| Formula | Space group | Functional | Theoretical bandgap energy [eV] |
|---|---|---|---|
| tetragonal CsCaBrCl2 | P4/mbm | GW (G0W0 from r²SCAN) | 7.83 |